Task: estimate the r2SCAN+rVV10//rev-vdW-DF2 result for solid Ag4(C10H17N2)4 (C10H17N2 has SMILES CC1(C)CC2CC(C)(C)[N-]C2=N1) (molecular crystal, space group Fddd, 2 formula units per primitive cell, an ordered model of a disordered crystal) (remark: the same calculation in rev-vdW-DF2 missed its lab check on differences between like compounds; melting and decomposition are ignored).
Answer: log10(p_vap/Pa) at 25 °C -19.7, log10(p_vap/Pa) at 275 °C -1.2, log10(p_vap/Pa) at 325 °C 0.6, log10(p_vap/Pa) at 375 °C 2.1 and T_subl at p_sat = 1 Torr 648 K

Q: What does PBE0-D4//rev-vdW-DF2 give for solid Cr(C11H14)(CO)3 (C11H14 has SMILES CC1Cc2ccccc2C1C) (crystal type: molecular, space group: P212121, formula units per primitive cell: 4) (remark: the same calculation in rev-vdW-DF2 missed its lab check on differences between like compounds; melting and decomposition are ignored; this method overstates metal-organics' vapor pressures, on average over tenfold)?
A: The log10(p_vap/Pa) at 25 °C is -0.4, the log10(p_vap/Pa) at 50 °C is 0.9, the log10(p_vap/Pa) at 100 °C is 3.0, the log10(p_vap/Pa) at 150 °C is 4.6 and the T_subl at p_sat = 1 Torr is 350 K.

Q: What does rev-vdW-DF2 give for solid Fe(C5H4Cl)2 (C5H4Cl has SMILES Clc1cc[cH-]c1) (molecular crystal, space group C2/c, 2 formula units per primitive cell) (remark: this method missed its lab check on differences between like compounds; melting and decomposition are ignored; this method overstates metal-organics' vapor pressures, on average over tenfold; this functional's sublimation energies depend on the pseudopotentials)?
A: The log10(p_vap/Pa) at 25 °C is -0.8, the log10(p_vap/Pa) at 50 °C is 0.5, the log10(p_vap/Pa) at 100 °C is 2.5, the log10(p_vap/Pa) at 150 °C is 4.1 and the T_subl at p_sat = 1 Torr is 362 K.

Q: What does r2SCAN-D4//rev-vdW-DF2 give for solid Mn(C4H11NO)(acac)2 (C4H11NO has SMILES CN(C)CCO) (molecular solid crystallizing in P-1, primitive cell containing 2 formula units) (remark: the same calculation in rev-vdW-DF2 missed its lab check on differences between like compounds; melting and decomposition are ignored; this method overstates metal-organics' vapor pressures, on average over tenfold)?
A: The log10(p_vap/Pa) at 25 °C is -6.3, the log10(p_vap/Pa) at 125 °C is 0.1, the log10(p_vap/Pa) at 175 °C is 2.2, the log10(p_vap/Pa) at 225 °C is 3.9 and the T_subl at p_sat = 1 Torr is 445 K.

Task: estimate the r2SCAN+rVV10//rev-vdW-DF2 result for solid Hf(C8H13O3)4 (C8H13O3 has SMILES CC([O-])=CC(=O)OC(C)(C)C) (hypothetical molecular crystal isostructural with its zirconium counterpart, space group I41/a, 2 formula units per primitive cell) (remark: the same calculation in rev-vdW-DF2 missed its lab check on differences between like compounds; melting and decomposition are ignored; a very soft mode may overstate the entropy and pressure).
Answer: log10(p_vap/Pa) at 25 °C -14.0, log10(p_vap/Pa) at 200 °C -0.9, log10(p_vap/Pa) at 250 °C 1.2 and log10(p_vap/Pa) at 300 °C 2.9

Task: estimate the r2SCAN+rVV10//rev-vdW-DF2 result for solid In2(C2H6NO)2(Et)4 (C2H6NO has SMILES NCC[O-]) (molecular crystal, space group P21/c, 2 formula units per primitive cell, hypothetical packing copied from the Al analogue) (remark: the same calculation in rev-vdW-DF2 missed its lab check on differences between like compounds; melting and decomposition are ignored).
Answer: log10(p_vap/Pa) at 25 °C -4.9, log10(p_vap/Pa) at 75 °C -1.6, log10(p_vap/Pa) at 125 °C 0.8, log10(p_vap/Pa) at 175 °C 2.7 and T_subl at p_sat = 1 Torr 432 K